Ba1 Ga1 Zn1 [No. 194], (11-20)-oriented surface, film thickness 10.9 Å by r²SCAN -> surface energy σ 0.71 J m⁻²
anti-CdI2-type CTa₂, (11-20)-oriented surface, film thickness 6.2 Å by r²SCAN -> surface energy σ 3.78 J m⁻²
KCdSbCl6 [P312], (11-20) surface, 6.8 Å film by r²SCAN -> surface energy σ 0.12 J m⁻²
Pd8 Sb1 Zn2 [No. 12], (110)-oriented surface, film thickness 11.6 Å by r²SCAN+SOC (remark: doubtful: it includes the strain energy of another functional's geometry) -> surface energy σ 1.54 J m⁻²
Ir3 Ni1 [No. 47], (110)-oriented surface, film thickness 4.4 Å by HSE (remark: doubtful: it includes the strain energy of another functional's geometry) -> surface energy σ 2.52 J m⁻²
Al1 F6 In2 [No. 12], (010)-oriented surface, film thickness 10.8 Å by r²SCAN+D4 -> surface energy σ 0.35 J m⁻²
Cu1 Ir2 Sc3 [No. 65], (100)-oriented surface, film thickness 6.8 Å by r²SCAN+SOC (remark: doubtful: it includes the strain energy of another functional's geometry) -> surface energy σ 1.66 J m⁻²
Al1 Pd2 Sr1 Zn1 [No. 119], (100)-oriented surface, film thickness 8.3 Å by r²SCAN+D3(BJ)-ATM -> surface energy σ 1.20 J m⁻²